Computed values

crystal  symmetry  case  functional  result
Na4CuP2  #166  -  HSE  density of states within about 0.2 eV of the Fermi level 0.399 states/eV per atom
W2ZrS2Se4  #156  -  r²SCAN+D3(BJ)  density of states within about 0.2 eV of the Fermi level 0.120 states/eV per atom
K2NiF4-type distrontium ruthenate  -  -  SCAN  density of states within about 0.2 eV of the Fermi level 0.490 states/eV per atom
HfZrVSe6  #146  keeping the HfZrVS6 lattice  vdW-DF-C09  density of states within about 0.2 eV of the Fermi level 0.476 states/eV per atom; spin polarisation near the Fermi level 77.12 %; largest spin moment on one atom 1.316 μB
VCoGe2  P4/nmm  -1% biaxial strain in the (001) plane  MS1  density of states within about 0.2 eV of the Fermi level 0.645 states/eV per atom
AgO2F  C2221  -  DFT-LDA  density of states within about 0.2 eV of the Fermi level 0.197 states/eV per atom
IrCu2Al4  #65  under 4.5 GPa  r²SCAN+SOC  density of states within about 0.2 eV of the Fermi level 0.222 states/eV per atom
Mo3Pt5  #25  uniaxial strain ε = +2.4% along [100]  GGA-PBEsol  density of states within about 0.2 eV of the Fermi level 0.878 states/eV per atom; energy relative to the unstrained cell 6.469 meV/atom; uniaxial stress, positive in tension 5.848 GPa